First-principles data

Within HSE06-D3(BJ)//r2SCAN+rVV10, the ligand transfer F* + Hhfac → hfac* + HF, which hands hfac to a top Hf atom (originally bonded to 5 F and 1 O) on amorphous HfO2 with 6.7 F/nm² (1.19 nm² cell) (remark: not checked against measurements; one patch of a glass that a learned potential made; the surface is metastable, as it has a lower form) is found to have an energy of the most stable bound state found, relative to the separated reactants of -1.56 eV and an energy of the separated products relative to the most strongly bound state found of 1.10 eV.

The ligand transfer F* + Sn(acac)2 → acac* + SnF(acac), which hands acac to the added Hf atom (originally bonded to 6 F) on HfF4 (100) with one HfF4 unit added (1.52 nm² cell) was studied in ωB97M-V//r2SCAN+rVV10 (remark: not checked against measurements), where its energy of the most stable bound state found, relative to the separated reactants equals -3.17 eV and its energy of the separated products relative to the most strongly bound state found equals 2.11 eV.

Within ωB97M-V//r2SCAN+rVV10, the ligand transfer F* + GeCl4 → Cl* + GeFCl3, which hands Cl to a top In atom (originally bonded to 6 F) on InF3(01-12) surface (1.17 nm² cell) (remark: not checked against measurements) is found to have an energy of the most stable bound state found, relative to the separated reactants of -0.95 eV and an energy of the separated products relative to the most strongly bound state found of 0.71 eV.